pristine Ru(0001), reaction HfCp(NMe2)3 → C11H22HfN3* + H* (by C-H scission; HfCp(NMe2)3 = (cyclopentadienyl)tris(dimethylamido)hafnium) at a full inhibitor layer of diethyl sulfide (bound by Et2S → C2H5S* + C2H5*; 2.5 per nm²), less one molecule per cell,, surface cell area 1.57 nm²
functional: r2SCAN+rVV10
interatomic distance between the reacting carbon and hydrogen atoms at the transition state: 1.47 angstrom
interatomic distance between the reacting hydrogen and ruthenium atoms at the transition state: 1.67 angstrom
interatomic distance between the reacting carbon and ruthenium atoms at the transition state: 2.09 angstrom